Simulation summary

| Crystal | Space group | Case | expt. | Method | Remark | Result |
|---|---|---|---|---|---|---|
| O6Sr2TiZr | No. 123 | - | - | MACE-MPA-0+D3(BJ) (machine-learned potential) | - | cell volume per atom 13.3 A^3/atom |
| ZrO2 | P42/nmc | (100) surface, 3.6 Å film | bulk ZrO2 (tetragonal, P42/nmc): band gap = 5.8 eV | PBE0@PBE | - | calculated band-gap energy 6.16 eV |
| vacancy-ordered double perovskite Cs2PtBr6 | Fm-3m | (110) surface, 3.8 Å film | - | BLYP | doubtful: it includes the strain energy of another functional's geometry | specific surface energy 0.05 J m-2 |
| Cd3Se2Te2Zn | No. 156 | neutral Cd antisite on the Se site (Cd_Se) (next to 1 Cd and 3 Zn), 32-atom simulation cell, with respect to the elemental phases | - | PBE | - | energy of formation 2.80 eV |
| AlSi3Ti4 | No. 139 | - | - | PBEsol | - | cell parameter a 5.455 Å; c-axis length 7.736 Å |
| antimony tritelluride (Sb2Te3) | No. 166 | freestanding sheet, thickness 1 layer | - | PBE+D3(BJ) | - | ionisation energy 4.89 eV |
| KNa4Rb3Te4 | No. 215 | - | - | PBEsol | - | frequency of the highest optical mode at Γ in the computed cell 142.1 cm⁻¹; polycrystalline shear modulus in the Voigt-Reuss-Hill approximation 1.95 GPa; Hill Young's modulus EH 5.60 GPa; Poisson's ratio νH in the Hill approximation 0.440 |
| L-SbOF | Pnma | Se substituting for F, 1 in 8 | - | PBE+D3(BJ) | - | cell parameter a 8.957 Å; lattice constant b 4.119 Å; c-axis length 5.673 Å; d_avg (doped site to nearest atom) 2.600 Å; relative variation of the volume per atom 6.063 % |
| PtS2Se2Sn | No. 6 | freestanding sheet, thickness 1 layer | - | PBE | doubtful | E_vac − E_CBM 4.44 eV |
| HfZrO4 | P21/c | (001) surface, 10.7 Å film | - | PBEsol | - | specific surface energy 1.47 J m-2 |
| HfN6W3Zr2 | No. 143 | - | - | PBEsol | - | ΔEf -1.08 eV/atom |
| ordered CdSe0.5S0.5 | No. 115 | - | - | PBE+D4 | - | me* 0.08 m0 |